Calculated properties

Ta2Nb4Se15 (#8) by SevenNet-l3i5 (machine-learned potential) -> VRH shear modulus G 17.32 GPa, E_VRH 45.32 GPa, Poisson's ratio (Hill) 0.308, polycrystalline longitudinal sound velocity 3.350 km/s, aggregate shear-wave velocity VS 1.765 km/s, elastic Debye temperature θD 195.2 K
ZrVN2 (P4/mmm) by SevenNet-0 (machine-learned potential) -> VRH shear modulus G 71.44 GPa, E_VRH 198.9 GPa, single-crystal elastic constant C11 398.7 GPa, single-crystal elastic constant C12 311.4 GPa, single-crystal elastic constant C13 177.2 GPa, single-crystal elastic constant C33 647.8 GPa
ZrHfO4 (I-4m2) by r²SCAN+rVV10 -> VRH shear modulus G 42.80 GPa, E_VRH 119.7 GPa, single-crystal elastic constant C11 371.3 GPa, single-crystal elastic constant C12 109.9 GPa, single-crystal elastic constant C13 149.3 GPa
Ga4Al4NP7 (#8) by GFN1-xTB (tight binding) -> VRH shear modulus G 37.66 GPa, E_VRH 95.83 GPa, Poisson's ratio (Hill) 0.272, estimated Vickers hardness (empirical correlation) 5.687 GPa, polycrystalline longitudinal sound velocity 6.244 km/s, aggregate shear-wave velocity VS 3.493 km/s
Ta2B (#164) by MACE-MPA-0 (machine-learned potential) -> VRH shear modulus G 75.22 GPa, E_VRH 206.8 GPa, single-crystal elastic constant C11 409.6 GPa, single-crystal elastic constant C12 207.5 GPa, single-crystal elastic constant C13 213.5 GPa, single-crystal elastic constant C33 393.0 GPa
ordered Ba0.5Ca0.5Si2 (#164) by PET-OMat-S (machine-learned potential) -> VRH shear modulus G 33.67 GPa, E_VRH 83.32 GPa, single-crystal elastic constant C11 111.8 GPa, single-crystal elastic constant C12 43.10 GPa, single-crystal elastic constant C13 29.63 GPa, single-crystal elastic constant C33 67.32 GPa
ordered InP0.25As0.75 (#160) by MACE-MPA-0 (machine-learned potential) -> VRH shear modulus G 22.28 GPa, E_VRH 59.07 GPa, single-crystal elastic constant C11 92.99 GPa, single-crystal elastic constant C12 41.46 GPa, single-crystal elastic constant C13 34.90 GPa, single-crystal elastic constant C33 99.95 GPa
WAg3 (#139) by SevenNet-l3i5 (machine-learned potential) -> VRH shear modulus G 36.94 GPa, E_VRH 101.4 GPa, single-crystal elastic constant C11 183.9 GPa, single-crystal elastic constant C12 141.7 GPa, single-crystal elastic constant C13 122.2 GPa, single-crystal elastic constant C33 125.5 GPa